{"compound": "free-standing (001) slab of polar orthorhombic (Pca21) HfO₂ with 6 cation layers", "system": "polar axis [001], (1×2) slab, 2 OH⁻/H⁺ adsorbed on the positive/negative faces and 1 Hf-site Ce per 52 Å² cell, dopants in the first cation layer of the negatively polarized face", "method": "PBEsol on r²SCAN+rVV10 geometries", "remark": "the same calculation in r2SCAN+rVV10 missed its lab check; includes a lasting rearrangement of the host with the dopants in the middle", "segregation energy from the film's middle (negative if favorable) [eV per Ce]": -0.920}